Computed values

RaLiF$_3$ [Pm$\bar{3}$m]
functional: r2SCAN+rVV10
lowest optical vibration at Γ: 143 cm⁻¹
highest vibration at Γ, with the longitudinal shift: 476 cm⁻¹
mean frequency of the polar vibrations: 154 cm⁻¹

monoclinic Rb₂MoSe₄ [P2₁/m]
functional: r2SCAN+rVV10
lowest optical vibration at Γ: 32 cm⁻¹
highest vibration at Γ, with the longitudinal shift: 365 cm⁻¹

Li2GeTe2 [Pmn21]
functional: r2SCAN+rVV10
lowest optical vibration at Γ: 27 cm⁻¹
highest vibration at Γ, with the longitudinal shift: 405 cm⁻¹

LuIn4P5S20 [C2]
functional: r2SCAN+rVV10
lowest optical vibration at Γ: 52 cm⁻¹
highest vibration at Γ, with the longitudinal shift: 599 cm⁻¹
mean frequency of the polar vibrations: 112 cm⁻¹

MoK$_2$O$_3$Se [C2/m]
functional: r2SCAN+rVV10
lowest optical vibration at Γ: 60 cm⁻¹
highest vibration at Γ, with the longitudinal shift: 925 cm⁻¹

Na$_2$K$_2$Se$_3$S$_3$ [P2$_1$]
functional: r2SCAN+rVV10
lowest optical vibration at Γ: 29 cm⁻¹
highest vibration at Γ, with the longitudinal shift: 382 cm⁻¹

Ta$_2$YH$_6$ [I4/mmm]
functional: DFT-PBEsol
lowest optical vibration at Γ: 118 cm⁻¹
highest vibration at Γ, without the longitudinal shift: 1430 cm⁻¹
frequency of H in step with its own copies: 1216 cm⁻¹

KIO2F2 [Pca21]
functional: r2SCAN+rVV10
lowest optical vibration at Γ: -12 cm⁻¹
highest vibration at Γ, with the longitudinal shift: 849 cm⁻¹

BaMg2Sb2 [P-3m1]
functional: r2SCAN+rVV10
lowest optical vibration at Γ: 73 cm⁻¹
highest vibration at Γ, with the longitudinal shift: 265 cm⁻¹
mean frequency of the polar vibrations: 117 cm⁻¹

ScRbTe$_2$ [R$\bar{3}$m]
functional: r2SCAN+rVV10
lowest optical vibration at Γ: 72 cm⁻¹
highest vibration at Γ, with the longitudinal shift: 249 cm⁻¹

anti-Ruddlesden–Popper Ba$_4$As$_2$O [I4/mmm]
functional: r2SCAN+rVV10
lowest optical vibration at Γ: -94 cm⁻¹
highest vibration at Γ, with the longitudinal shift: 301 cm⁻¹

SnB$_2$O$_3$F$_2$ [P3]
functional: r2SCAN+rVV10
lowest optical vibration at Γ: 83 cm⁻¹
highest vibration at Γ, with the longitudinal shift: 1213 cm⁻¹
least principal static permittivity: 9.13